NaZr4Se8 [R-3m] by r2SCAN meta-GGA -> density 4.75 g/cc, energy relative to the most stable decomposition products -8 meV/atom, cohesive energy of the solid 4.98 eV atom⁻¹, density of states at the Fermi energy 0.38 per eV per atom
GaNi<sub>6</sub>Si [Fm-3m, #225], elements: metals by r2SCAN meta-GGA -> lowest formation energy of an A<sub>B</sub> + B<sub>A</sub> antisite defect pair -0.16 eV